Simulation summary

alpha-cobalt metal, substitutional Ta atom (Ta_Co) / RPBE (remark: this method missed its lab check) / relaxation volume 6.0 Å^3 / strain derivative of the formation energy under tensile biaxial strain in the (001) plane -105 meV/% / dE_f/dε (uniaxial stress ∥ [100], tensile ε > 0) -30 meV/%
C (space group Fd-3m), interstitial B, in its lowest form at each charge / DFT-r2SCAN (remark: a doubtful state) / Ω_rel at q = 0 11.7 Å^3 / lowest (most negative or least positive) strain derivative of the formation energy among defect orientations, (001) biaxial tension, q = 0 -710 meV/% / maximum dE_f/dε over defect orientations for biaxial tensile strain in the (001) plane, charge state 0 -338 meV/% / lowest slope of formation energy vs. tensile strain among defect orientations, uniaxial stress along [110], charge 0 -490 meV/% / highest slope of formation energy vs. tensile strain among defect orientations, uniaxial stress along [110], charge 0 -147 meV/%
wurtzite aluminium nitride (space group #186), Hf-for-Al substitution (Hf_Al), lowest-energy configuration for each charge state / DFT-r2SCAN (remark: not checked against measurements) / relaxation volume ΔV_rel of the +1 charge state, Fermi energy at the valence band edge 8.0 Å^3 / relaxation volume of the defect with charge +1, electron chemical potential at the CBM 14.7 Å^3 / change in formation energy per unit tensile biaxial strain in the (001) plane for charge state +1 with the Fermi level at the valence band maximum -106 meV/% / first derivative of the defect formation energy with respect to tensile strain, [100] uniaxial stress, q = +1, Fermi level pinned at the top of the valence band -38 meV/%
osmium monosilicide (OsSi) (space group #221), C interstitial (C_i) / DFT-r2SCAN / relaxation volume in a 216-site supercell 10.2 Å^3 / d_min(defect–Si) 1.81 angstrom / Q_Bader(C), defect atom -2.07 e
diamond cubic elemental silicon (space group #227), pair made of a substitutional B atom and a Li interstitial (B_Si–Li_i), lowest-energy configuration for each charge state / DFT-r2SCAN / Ω_rel at q = 0 -11.3 Å^3 / dE_f/dε for biaxial strain in the (001) plane, tension positive, q = 0 87 meV/% / lowest slope of formation energy vs. tensile strain among defect orientations, uniaxial stress along [110], charge 0 33 meV/% / highest slope of formation energy vs. tensile strain among defect orientations, uniaxial stress along [110], charge 0 48 meV/%
hafnium zirconate (HfZrO4) (space group #7), Br interstitial (Br_i), chemically ordered alloy, most stable configuration on the diffusion path / DFT-r2SCAN (remark: a rival form or path lies close; not checked against measurements) / relaxation volume ΔV_rel of the +1 charge state, Fermi energy at the valence band edge 18.9 Å^3 / relaxation volume of the defect with charge +1, electron chemical potential at the CBM 21.0 Å^3
3C-SiC (space group F-43m), Mg on Si's site, in its lowest form at each charge / DFT-HSE06 (remark: not checked against measurements) / relaxation volume ΔV_rel of the -2 charge state, Fermi energy at the valence band edge 8.2 Å^3 / relaxation volume of the defect with charge -2, electron chemical potential at the CBM 9.0 Å^3 / change in formation energy per unit tensile biaxial strain in the (001) plane for charge state -2 with the Fermi level at the valence band maximum -157 meV/% / first derivative of the defect formation energy with respect to tensile strain, [110] uniaxial stress, q = -2, Fermi level pinned at the top of the valence band -83 meV/%
α-aluminum(III) oxide (space group #167), pair made of a N-for-O substitution and a H interstitial (N_O–H_i), lowest-energy configuration for each charge state / DFT-HSE06 (remark: not checked against measurements) / relaxation volume ΔV_rel of the +1 charge state, Fermi energy at the valence band edge 4.7 Å^3 / relaxation volume of the defect with charge +1, electron chemical potential at the CBM 12.9 Å^3
A-lanthanum sesquioxide, pair made of an O vacancy and a H interstitial (V_O–H_i), lowest-energy configuration for each charge state / DFT-HSE06 (remark: an unsure charge correction; not checked against measurements) / relaxation volume ΔV_rel of the -3 charge state, Fermi energy at the valence band edge 12.4 Å^3 / relaxation volume of the defect with charge -3, electron chemical potential at the CBM 9.9 Å^3
β-Ga2O3 (space group C2/m), Sn on Ga's site next to a vacancy of Ga, in its lowest form at each charge / DFT-HSE06 (remark: not checked against measurements) / Ω_rel at q = 0 2.8 Å^3
diamond-cubic germanium, Sb interstitial (Sb_i), most stable configuration on the diffusion path / DFT-PBEsol (remark: a rival form or path lies close; the same calculation in r2SCAN missed its lab check) / relaxation volume ΔV_rel of the +1 charge state, Fermi energy at the valence band edge 33.9 Å^3 / relaxation volume of the defect with charge +1, electron chemical potential at the CBM 41.0 Å^3
theta-tantalum(III) nitride (space group #187), Re-for-Ta substitution (Re_Ta) / DFT-r2SCAN (remark: not checked against measurements) / relaxation volume -2.2 Å^3 / strain derivative of the formation energy under tensile biaxial strain in the (001) plane 67 meV/% / dE_f/dε (uniaxial stress ∥ [100], tensile ε > 0) 24 meV/%